We ran rVV10 on a Sc-on-Mo substitution in α-MoTe₂ (1 out of 8) (remark: doubtful: the moment doesn't fit the electron count, so bands are partly filled on this k-mesh) and found that its net spin moment of the cell is 2.701 μB and its largest spin moment on one atom is 0.613 μB. We ran r2SCAN+D3(BJ)-ATM on a neutral H interstitial defect in HfPt₄Se₁₀ (P-3m1) (cell size N_atoms = 45) and found that its density of states within about 0.4 eV of the Fermi level is 0.168 states/eV per atom. When a (110)-oriented surface of Sc₅MnCu₄ (P4/mmm) (4.5 Å thick film) is calculated with PBEsol+DMFT, the largest lasting moment of a d shell in the paramagnet is 3.037 μB and the largest instantaneous moment of a d shell is 3.303 μB. When HfWMo₂Si₈ (Cmmm) is calculated with BLYP, the density of states within about 0.4 eV of the Fermi level is 0.220 states/eV per atom. When SnSi₃C₂Ge₂ (Fmm2) is calculated with GFN1-xTB (tight binding) (remark: doubtful: it relaxed to a cell whose proportions differ from the given one's by over 8%), the density of states within about 0.4 eV of the Fermi level is 0.160 states/eV per atom. We ran DFT (r2SCAN) on In substituting for V in Y2V2O7 (Fd-3m) (1 in 8) and found that its density of states within about 0.4 eV of the Fermi level is 0.194 states/eV per atom, its spin polarisation near the Fermi level is 99.96 %, its net spin moment of the cell is 6 μB and its largest spin moment on one atom is 0.859 μB. When CaSb2F12 (P-1) is calculated with r2SCAN+D3(BJ), the mean electron mass is 0.87 m_e. When an atomically thin sheet of PbI₂ (P3m1) (number of layers: 3) is calculated with hybrid DFT (HSE06), the ionization energy is 6.73 eV. When a neutral Mg interstitial in CaMg8Al4 (C2/m) (26-atom cell) is calculated with MS-B86bl, the density of states within about 0.4 eV of the Fermi level is 0.382 states/eV per atom. We ran hybrid DFT (HSE06) on Cs₃Na₅Te₈ (Cm) (remark: doubtful: the cells may differ in a second way, such as a distortion that only some of them made, so their differences needn't come from the stated change) and found that its calculated band gap is 1.21 eV. When TiMnSb (P4/nmm) is calculated with hybrid DFT (HSE06), the calculated band gap is 0.00 eV. We ran HISS on a neutral Ir vacancy in Ta2IrAl3 (P63/mmc) (36-atom cell) and found that its density of states within about 0.4 eV of the Fermi level is 0.422 states/eV per atom.